{"formula": "Ag₃PdAl₃", "sg": "I4mm", "xc": "EAM (force field)", "highest Γ-point phonon frequency of the simulation cell [cm-1]": 241.4}
{"formula": "Ga₄AsP₃", "sg": "P-43m", "xc": "r²SCAN", "highest Γ-point phonon frequency of the simulation cell [cm-1]": 358.0, "energy relative to the composition-weighted average of GaP and GaAs in their F-43m forms [meV atom⁻¹]": 6.204}
{"formula": "Ba₂CaSiO₅", "sg": "P-42m", "xc": "MACE-MPA-0 (machine-learned potential)", "highest Γ-point phonon frequency of the simulation cell [cm-1]": 846.5}
{"formula": "Rb₂V₂Br₅Cl", "sg": "Amm2", "xc": "PBEsol", "remark": "not the ground state", "highest Γ-point phonon frequency of the simulation cell [cm-1]": 304.9, "largest local magnetic moment (spin contribution) [μB]": 2.518, "energy relative to the composition-weighted average of RbVBr₃ and RbVCl₃ in their P63/mmc forms [meV atom⁻¹]": 5.577}
{"formula": "CsKAg₂O₄", "sg": "C2", "xc": "HSE06", "highest Γ-point phonon frequency of the simulation cell [cm-1]": 614.1, "energy relative to the composition-weighted average of CsAgO₂ and KAgO₂ in their C2/c forms [meV atom⁻¹]": 15.77}
{"formula": "Pb₄Se₂STe", "sg": "Cmmm", "xc": "HSE06", "highest Γ-point phonon frequency of the simulation cell [cm-1]": 166.1}
{"formula": "ZrSnO₄", "sg": "Cmmm", "xc": "r²SCAN+D3(BJ)-ATM", "highest Γ-point phonon frequency of the simulation cell [cm-1]": 770.7}
{"formula": "silver aluminum disulfide", "sg": "Pna2₁", "xc": "PBEsol", "highest Γ-point phonon frequency of the simulation cell [cm-1]": 451.7}
{"formula": "YScAl2Ge2", "sg": "Pm", "xc": "PET-MAD-S 1.6 (machine-learned potential)", "highest Γ-point phonon frequency of the simulation cell [cm-1]": 336.9, "energy relative to the composition-weighted average of ScAlGe and YAlGe in their Cmcm forms [meV atom⁻¹]": 16.16}
{"formula": "PoS₂", "sg": "P-1", "xc": "PET-MAD-S 1.6+D3(BJ) (machine-learned potential)", "highest Γ-point phonon frequency of the simulation cell [cm-1]": 418.3}
{"formula": "Ca₂VO₃", "sg": "Immm", "case": "uniaxial strain ε = -0.8% along [010]", "xc": "HSE06", "highest Γ-point phonon frequency of the simulation cell [cm-1]": 517.7, "largest local magnetic moment (spin contribution) [μB]": 2.409, "E(ε) − E(0) [meV atom⁻¹]": 0.647, "uniaxial normal stress (compression negative) [GPa]": -2.130}
{"formula": "rock-salt mercuric selenide", "sg": "Fm-3m", "xc": "SevenNet-0 (machine-learned potential)", "highest Γ-point phonon frequency of the simulation cell [cm-1]": 148.1}